| crystal | symmetry | case | method | remark | result |
|---|---|---|---|---|---|
| amorphous SiOCN with 11% H (modelled as Si40O40N18C10H14) | - | reaction Si-N + HBr → Si-Br + H-N of one molecule with one Si-N bond, at one 1.74 Å bond picked as typical, with the attacked Si bonded to 3 O and 1 N, and the leaving N to 1 H and 2 Si at angles of 107° and 139° to the bond | rev-vdW-DF2 on r²SCAN+rVV10 geometries | the same calculation in r2SCAN+rVV10 missed its lab check on reaction energies; the glass is a bond-switching model; the attacked bond doesn't fully break | E(product) − E(empty glass) − E(free molecule) 1.02 eV |
| (0001) surface of β-Si3N4 covered with NH2 (6.0 nm⁻²) and NH (6.0 nm⁻²) | - | reaction N-H* + SiH3(NsBu2) → N-SiH3* + HNsBu2 (first ligand exchange; NsBu2 = di-sec-butylamido), 1.50 nm² cell | r²SCAN+rVV10 | - | E_HOMO − E_vac of the slab after the reaction step with any gaseous product removed -4.54 eV; slab ε_LUMO referenced to the vacuum level (after the step, any evolved gas removed) -0.64 eV; shift in the cell's dipole toward the vacuum after the step and purge of any gaseous product, referenced to the pre-step surface -0.24 e Å |
| indium phosphide (InP) | F-43m | selenium on the phosphorus sublattice at the In-core 30° Shockley partial dislocation, Burgers vector 1/6⟨112⟩, line along ⟨110⟩, glide plane (111), core structure: glide set, with its core atoms paired along the line, one defect per 16.7 Å of line | r2SCAN meta-GGA | - | dNN(Se) at the dislocation core, q = +1 2.70 Å; Löwdin atomic charge of Se at the dislocation core (defect charge state +1) -0.20 e; distance of the lowest-energy site from the dislocation core centre, charge state +1 2.5 Å; excess Voronoi cell volume in the defect-free core at its preferred segregation site (charge state +1) 0.0 % |
| amorphous In-Ga-Zn oxide (In:Ga:Zn = 3:2:1) | - | O atom (neighbours Ga at 1.90 Å (which has 4 O), In at 2.28 Å (5 O), In at 2.34 Å (6 O), In at 2.35 Å (5 O); 2.48 Å from the defect) at an O vacancy (charge 0; the missing O was bonded to 4 In; nearest metals In at 1.7 Å, In at 2.1 Å, In at 2.1 Å, In at 2.3 Å and Ga at 3.3 Å), 1 eV broadening, energy scale calibrated to ZnO's measured peak | r²SCAN with a full core hole | such values missed their lab check; a learned potential made the glass | leading-edge position of the O K-edge XAS at σ_abs = 0.25 Mb 531.28 eV; E_centroid (O K-edge XAS, 528–548 eV) 538.03 eV; O K-edge NEXAFS peak position (1st of 3) 534.1 eV; absorption peak position E_peak at the O K edge (peak 2 of 3) 537.0 eV; energy of the 3rd of 3 absorption maxima at the oxygen K edge 545.0 eV |
| unpassivated clean AlSb(110) surface | - | reaction Si2H6(g) → SiH3* + SiH3* (dissociative adsorption; SiH3 goes to the Sb atom and SiH3 to the Al atom) at two bonded surface atoms (bare Al and bare Sb), 1.61 nm² cell | r²SCAN+rVV10 | - | d(Si–Sb) at the TS (bond formed) 2.72 Å; d(Si–Al) at the TS (bond formed) 2.63 Å; d(Si–Si) at the TS (bond cleaved) 2.64 Å; lower bound on the imaginary vibrational wavenumber of the transition state 203 cm-1 |
| migration of the F atom deeper into W at its (100) surface | - | 1.2 F atoms/nm², from its most stable site up to 2.15 Å deep to that 2.15 to 4.3 Å deep | RPBE + harmonic transition-state theory on rescaled rev-vdW-DF2 geometries and vibrations | not checked against measurements | lg(k/s⁻¹) at 200 °C 3.0; lg(k/s⁻¹) at 300 °C 4.6; lg(k/s⁻¹) at 400 °C 5.6 |
| gaseous OsOF4 | - | name: tetrafluorooxoosmium | binary-encounter-Bethe (BEB) theory on G0W0 levels//ωB97X-D3(BJ) | not checked against measurements | electron-impact ionisation rate coefficient for Maxwellian electrons at kT = 2 eV 4.8e-17 m³/s; electron-impact ionisation rate coefficient for Maxwellian electrons at kT = 3 eV 6.2e-16 m³/s; electron-impact ionisation rate coefficient for Maxwellian electrons at kT = 5 eV 6.2e-15 m³/s; electron-impact ionisation rate coefficient for Maxwellian electrons at kT = 10 eV 4.6e-14 m³/s |
| GaN(10-10) carrying 4.1 × 10¹⁴ HF cm⁻² on a termination of one NH2 per top Ga and one H per top N | - | 0.99 nm² cell | r²SCAN+rVV10 | - | mean QTAIM (Bader) atomic charge in the starting surface, surface Ga subsequently bonded to 2 added F 1.69 e; mean net atomic charge (Bader) after modification, surface Ga with 2 added F neighbours 1.86 e; dbb(Ga–N), mean over intact back bonds, before modification, surface Ga bonded to 2 added F 1.954 Å; average length of the unbroken Ga–N back bonds after surface modification, for surface Ga atoms with 2 added F attached 1.986 Å |
| excess Ti atom in non-crystalline HfSiO4 | - | charge 0, mean over cells' lowest sites | DD-PBE0 on r²SCAN geometries | not checked against measurements; a learned potential made the glass | incorporation energy relative to an isolated Ti atom -3.66 eV |
| hydroxylated monoclinic ZrO2(-111), with 4.5 bridging OH per nm² | - | surface O atom (bonded to H and 2 Zr; donating an H bond to Cl; 0.2 Å below the adsorbate-free surface's top heavy atom) beside the adsorbed product of the step O-H* + TaCl5 → O-TaCl4* + HCl, coverage 0.75 per nm² | PBEsol ΔSCF on r²SCAN+rVV10 geometries | its lab check passed, but had no case like this; the product may have lower forms | BE(O 1s) relative to E_vac of the surface prior to adsorption (single-line experimental calibration) 535.62 eV; binding energy offset of the oxygen 1s photoemission peak from the substrate's own peak 0.80 eV |
| α-cristobalite SiO2(101) with a single-silanol density of 4.9 nm⁻² | - | band of the bend of CH bonded to two C and Ru (mixed with the skeletal bend at CH bonded to two C and Ru; the 6th highest in wavenumber of 6 such; 5 modes per cell) at the reacting site after the step O-H* + RuCpEt(CO)2 → O-Ru(C5H5)(CO)2* + C2H6, 1.6 nm² cell | r²SCAN+rVV10 | the product may have lower forms | weight of the assigned motion in the band 74 % |
| reactant-side complex along the gas-phase abstraction path from ScCl3 + GeH3 to ScCl2 + GeH3Cl | - | doublet | PW6B95-D3(BJ)//ωB97X-D3(BJ) | not checked against measurements | ΔH_298 with respect to the isolated reactants -51.0 kJ/mol |
| O vacancy with added N near the interface of HfO2/SiO2 on Si0.75Ge0.25(001) strained to Si | - | 0.1 Å into the amorphous SiO2 from interface 1, the upper (001) face of Si0.75Ge0.25 against SiO2 | r2SCAN meta-GGA | one site in one model; not checked against measurements | dissociation energy for release of a free N atom, defect charge q = 0 in both initial and final states 5.50 eV; dissociation energy for release of a free N atom, defect charge q = -1 in both initial and final states 7.89 eV; N binding energy Eb (free-atom reference, EF at the Si0.75Ge0.25 VBM, positive = bound) 5.50 eV; binding energy with respect to free atomic nitrogen for a mid-gap Fermi level in Si0.75Ge0.25 (positive means favourable) 5.69 eV; nitrogen binding energy referenced to the isolated atom in the n-type limit (Fermi energy at the CBM of Si0.75Ge0.25, positive if favorable) 5.97 eV |
| palladium monosilicide (PdSi) | Pnma | freestanding 0.61-nm-thick (001)-oriented thin film, 8 atomic layers, both faces Si-terminated and cut 0.73 Å above the next Pd layer | RPBE on rescaled r²SCAN geometries | - | DOS at EF 0.530 states/(eV atom) |
| Al/Pt(111) (single adatom, 3% biaxial tensile strain) | - | - | transition-state theory on r²SCAN+rVV10 with PBEsol's prefactor | not checked against measurements; the slab's magnetism may be an artefact | k_hop per path along the easiest direction (T = 25 °C) 1.2e+08 s⁻¹; k_hop per path along the easiest direction (T = 100 °C) 1e+09 s⁻¹; k_hop per path along the easiest direction (T = 250 °C) 1.2e+10 s⁻¹; k_hop per path along the easiest direction (T = 400 °C) 4.7e+10 s⁻¹ |
| pristine (001) facet of m-HfO2 | - | surface Hf atom (bonded to 6 O; 0.8 Å below the adsorbate-free surface's top heavy atom) beside intact adsorbed iPrOH, coverage 0.95 per nm² | HSE06 ΔSCF on r²SCAN+rVV10 geometries | its lab check passed, but had no case like this; the surface is metastable, as it has a lower form; at best metastable, as a reacted form is lower; a bond of the surface opens; less sure for a transition metal in a compound | binding energy offset of the hafnium 4f7/2 photoemission peak from the substrate's own peak -0.19 eV |
| indium gallium zinc oxide (ZnInGaO4) | R3m | Mn-on-Zn substitution, ordered model, charge +1, 4 unpaired electrons, no free-carrier scattering, 1e20 defects/cm³ | HSE06 (partly with r²SCAN force constants) + T-matrix and Boltzmann transport | the same calculation in r2SCAN missed its lab check on dopants that give free carriers; the defect's scattering is probably a little low; leaves out scattering by the defect's spin or reorientation; the real, disordered material conducts heat much less well | mean inverse phonon lifetime at 0.5 THz from defect-induced force-constant changes alone 0.011 ns⁻¹; mean inverse phonon lifetime at 1 THz from defect-induced force-constant changes alone 0.18 ns⁻¹; mean inverse phonon lifetime at 1.5 THz from defect-induced force-constant changes alone 1.1 ns⁻¹; mean inverse phonon lifetime at 2 THz from defect-induced force-constant changes alone 3.2 ns⁻¹; mean inverse phonon lifetime at 3 THz from defect-induced force-constant changes alone 51 ns⁻¹; mean inverse phonon lifetime at 4 THz from defect-induced force-constant changes alone 35 ns⁻¹ |
| otherwise H-covered Ge(001)-2×1 | - | reaction Cl* + H* → HCl(g) (recombinative desorption) at facing atoms of two dimer rows (Ge-Cl and Sn-H), 2.56 nm² cell | rev-vdW-DF2//r²SCAN+rVV10 | not checked against measurements | ΔE_rxn (separated products) 1.88 eV; surface reaction energy excluding product desorption 1.68 eV; desorption energy E_des (gaseous product) 0.20 eV |
| the aqueous equilibrium [Sn(H2O)5]²⁺ + I⁻ ⇌ [SnI(H2O)5]⁺ | - | - | DLPNO-CCSD(T)/CBS//B3LYP-D4 plus ωB97M-V/SMD solvation with no outer waters | the same calculation in ωB97M-V/SMD missed its lab check; the method's mean absolute error on like measurements is 9.5 log units; a structure keeps a stray imaginary mode | log10 of the stability constant at 25 °C 4.8 |
| a-InGaZnO (In:Ga:Zn = 2:1:3) | - | Zn atom (bonded to 5 O; to 4 O without the defect; 2.84 Å from the defect) at interstitial H (charge -1; as a hydroxyl; nearest metals Zn at 2.3 Å, Zn at 2.3 Å, Zn at 2.5 Å, Zn at 2.6 Å and Zn at 2.8 Å) | LAK on r²SCAN geometries | such values missed their lab check; a learned potential made the glass; metals trap two of the electrons, and in HSE06 such forms are almost never as stable as charge +1; includes a lasting rearrangement of the glass | ⁶⁷Zn quadrupole coupling C_Q (eQV_zz/h) -24.8 MHz |
| chlorinated α-Al2O3(0001), with 5.1 terminal Cl and 5.1 bridging OH per nm² | - | reaction O-H* + SiH2Cl2 → O-SiH2Cl* + HCl (first ligand exchange), 1.37 nm² cell | r²SCAN+rVV10 | - | final length of the Si-O bond formed in the reaction 1.68 Å |
| excess Ir atom in non-crystalline La2Si2O7 | - | charge +2, mean over cells' lowest sites | r2SCAN meta-GGA | a learned potential made the glass | QB(Ir) 0.88 e; total magnetic moment 1 μ_B |
| a Si vacancy with added H near the interface of Si4O5N2 on Si(001) | - | 3.4 Å into the Si from interface 1 | HISS | one site in one model; shallow levels aren't counted | equilibrium trap charge state with EF at Ev of Si 1 e; stable charge state at the Si CBM -1 e |
| H abstraction from H2O* forming OH* and H* on Ru(0001) functionalized with 2.5 acac per nm² | - | 1.59 nm² cell, acac: acetylacetonate | rev-vdW-DF2 | not checked against measurements | energy of reaction with all species adsorbed separately 0.02 eV |
| substitutional N on an O site near the amorphous HfO2/amorphous InGa3Zn2O8 interface | - | 0.6 Å into the amorphous InGa3Zn2O8 from interface 1, at a site bonded to 1 Ga + 1 Hf + 1 Zn | TASK | one site in one model; shallow levels aren't counted; includes a wider rearrangement of the stack; a more oxidized form may be more stable | q(EF = E_VBM), a-InGa3Zn2O8 5 e; q at EF = E_CBM of amorphous InGa3Zn2O8 -1 e |
| inward diffusion of B at the N-terminated ε-TaN(10-11) surface | - | 1.2 B atoms/nm², from its most stable site up to 2.15 Å deep to that 2.15 to 4.3 Å deep | r²SCAN+rVV10 on rescaled rev-vdW-DF2 geometries | not checked against measurements; metastable, as a structure with a displaced host atom lies over 1 eV lower; the saddle leads to a state with a displaced host atom; not the effective barrier, as the route passes a lower minimum that would trap the atom | energy of the saddle point relative to the starting site, without zero-point energy 3.17 eV |
| ordered Hf0.5Zr0.5O2 | Cmmm | Cr-on-Zr substitution | r2SCAN meta-GGA | - | Bader charge of the Cr atom in charge state +2 2.31 e; Bader charge of the Cr atom in charge state +1 2.21 e; Bader charge of the Cr atom in charge state 0 2.11 e; Bader charge of the Cr atom in charge state -1 1.91 e; Bader charge of the Cr atom in charge state -2 1.62 e |
| aqueous-phase hydrolysis of the Si-Ge linkage by H3O⁺ in the SiH(GeH3)2-GeH3 cluster representing SiGe | - | 3 further explicit waters, etchant at 1 mol/L, direct path with no adduct | ωB97M-V/SMD//B3LYP-D4 | this method missed its lab check; the change with temperature is unreliable; probably too high, as the hydronium must stay beside the bond; ωB97M-V's barriers for Ge and SiGe are far above those from measured etch rates | Gibbs free energy barrier at 80 °C (largest rise from the reactants or any preceding minimum) 182.1 kJ/mol; per-bond log10 TST rate (rate in s⁻¹) for 1 M etchant at T = 80 °C -14.1; Gibbs free energy barrier at 160 °C (largest rise from the reactants or any preceding minimum) 198.3 kJ/mol; per-bond log10 TST rate (rate in s⁻¹) for 1 M etchant at T = 160 °C -11.0 |
| hydroxylated bixbyite In2O3(111), with 3.4 bridging OH per nm² | - | reaction OH* + H2S → SH* + H2O (surface group's replacement), 1.78 nm² cell | transition-state theory on r²SCAN+rVV10 | not checked against measurements; a barrierless path may exist; the product isn't quite the equation's; the saddle may be that of another motion | log10[k(100 °C)/s⁻¹], starting from an intermediate 9.7; log10[k(200 °C)/s⁻¹], starting from an intermediate 10.3; log10[k(300 °C)/s⁻¹], starting from an intermediate 10.6; log10[k(400 °C)/s⁻¹], starting from an intermediate 10.8 |
| diamond cubic silicon | Fd-3m | Bi–Au complex (Bi_Si–Au_Si), net spin 0 μB at charge 0 and 1 μB at charge -1 | DD-r²SCAN | the spin is unsure | configuration coordinate displacement ΔQ for the 0/-1 transition 2.15 amu^½ Å; max. atomic displacement, 0/-1 0.09 Å |
| rocksalt zirconium nitride | Fm-3m | vacancy-assisted diffusion of substitutional Pt on Zr sites, path: the lowest for long-range travel | r2SCAN meta-GGA | not checked against measurements | activation barrier for hopping 3.27 eV; migration volume (positive if pressure raises the barrier) 3.7 Å^3; strain derivative of the migration barrier for biaxial strain in the (001) plane (tensile positive), minimum over orientations -136 meV/%; biaxial strain sensitivity of the activation energy for migration, (001) plane, tension positive, signed maximum over orientations -66 meV/%; minimum strain derivative of the migration barrier over orientations, uniaxial stress along [100] (tensile strain positive) -62 meV/%; largest (most positive) strain coefficient of the migration energy among orientations, under uniaxial tension along [100] -5 meV/% |
| TiO2 (anatase, 16 f.u.) with Ti partially replaced by 2 Y and 1 W | - | lowest arrangement found, stress-free, space group P1 | HSE06 on r²SCAN+rVV10 geometries | not checked against measurements | theoretical energy band gap 3.66 eV |